Formula	Case	Functional	Remark	Infrared intensity (per cell, field normal to the surface) [km/mol]
α-cristobalite SiO2(101) with 4.9 single silanols per nm²	band of the bend of OH bonded to Si (the lower in wavenumber of 2 such; one mode per cell) at the reacting site before the step O-Ru(C5H5)* + H2O + H2O → O-Ru(OH)* + CpH + H2O (earlier: RuCp2 binds at O-H and loses Cp as CpH), 1.6 nm² cell	rev-vdW-DF2	not checked against measurements	10